{"compound": "Im-3m Li(110) on Pm-3m ThTe(110), fit 3", "method": "r2SCAN+rVV10", "work of separation [J/m²]": 1.19, "shortest distance across [Å]": 2.82, "contact potential [eV]": 0.799}
{"compound": "film of Na2PtO2(001) [Immm] on HfO2(100) [P4_2/nmc], coincidence cell 3", "method": "r2SCAN+rVV10", "work of separation [J/m²]": 1.13, "shortest distance across [Å]": 2.15, "interface dipole [eV]": -1.51}
{"compound": "film of HfSiS(001) [P4/nmm] on TiN(100) [Fm-3m]", "method": "r2SCAN+rVV10", "work of separation [J/m²]": 0.800, "shortest distance across [Å]": 2.93, "contact potential [eV]": 1.85}
{"compound": "InSrGe", "space_group": "#129", "method": "r²SCAN", "volume [Å³/atom]": 28.5}
{"compound": "La(111)/Sr-ended SrHfO3(010) interface", "method": "r2SCAN+rVV10 with HSE06 band edges", "electron barrier [eV]": 1.12}
{"compound": "film of C(0001) [P6_3/mmc] on Ba3P2O8(0001) [R-3m]", "method": "r2SCAN+rVV10 with HSE06 band edges", "remark": "this method failed a lab check: a barrier's change between two metals on one substrate", "electron barrier [eV]": 5.87, "hole barrier [eV]": 1.19}
{"compound": "MnPb on an a-HfO2 substrate", "method": "r²SCAN", "remark": "a learned potential made the glass; this method failed a lab check: effective work function on HfO₂", "effective work function [eV]": 4.08}
{"compound": "MnTl on an a-Al2O3 substrate", "method": "r2SCAN with HSE06 band edges", "remark": "a learned potential made the glass; doubtful", "hole barrier [eV]": 4.47}
{"compound": "ZrO2(100) [Pca2_1] with a GeAsSe(001) [Pnna] overlayer", "method": "r2SCAN+rVV10 with HSE06 band edges", "valence offset (film less substrate) [eV]": 1.71, "conduction offset (film less substrate) [eV]": -1.51}
{"compound": "Mn3Co on an a-SiO2 substrate", "method": "r2SCAN with HSE06 band edges", "remark": "a learned potential made the glass; doubtful", "hole barrier [eV]": 4.93}
{"compound": "film of Ba2PdF6(100) [Cmce] on Cu2CdGeTe4(001) [I-42m]", "method": "r2SCAN+rVV10", "work of separation [J/m²]": 0.545, "shortest distance across [Å]": 2.13, "interface dipole [eV]": 0.00295}
{"compound": "film of Ag(110) [Fm-3m] on HfO2(110) [Fm-3m]", "method": "r2SCAN+rVV10 with HSE06 band edges", "remark": "this method failed a lab check: a barrier's change between two metals on one substrate", "electron barrier [eV]": 2.29, "hole barrier [eV]": 3.14}
{"compound": "film of FeNi(101) [P4/mmm] on Re(0001) [P6_3/mmc]", "method": "r2SCAN+rVV10", "work of separation [J/m²]": 4.90, "shortest distance across [Å]": 2.37, "contact potential [eV]": 0.0316}
{"compound": "Pm-3m SrTiO3(110) on Fm-3m Mg2Sn(110)", "method": "r2SCAN+rVV10 with HSE06 band edges", "valence offset (film less substrate) [eV]": -3.48, "conduction offset (film less substrate) [eV]": -0.183}
{"compound": "film of Cd(0001) [P6_3/mmc] on Ba3As2O8(0001) [R-3m]", "method": "r2SCAN+rVV10", "remark": "this method failed a lab check: work of separation", "work of separation [J/m²]": 0.480}
{"compound": "TlF(100) [Pbcm] with a MgS(100) [Fm-3m] overlayer", "method": "r2SCAN+rVV10 with HSE06 band edges", "valence offset (film less substrate) [eV]": 1.40, "conduction offset (film less substrate) [eV]": 1.73}